Calculated properties

1. La4AgGa [P4/mcc], neutral La vacancy, 24-atom cell: r²SCAN average displacement of first-nearest-neighbor atoms away from the defect site -0.075 angstrom, largest atomic shift in the host crystal 0.621 angstrom
2. Cu3Au-type Pt3Sn, Ti on the Sn site (Ti(Sn)), site fraction 1/8: r²SCAN energy of substitution -2.1 eV
3. cesium telluride (CsTe4) [P21/c], neutral Te monovacancy (V(Te)) (site 2 of 4), 40-atom simulation cell: HSE theoretical widest band gap in the vicinity of the Fermi level 1.121 eV, theoretical E_gap (HOMO-LUMO) 1.121 eV
4. Ti8C4N3O [R-3m], Cl on the C site (Cl(C)) (site 1 of 2), site fraction 1/8: OFR2 N(E) within ~0.4 eV of EF 0.375 states/eV per atom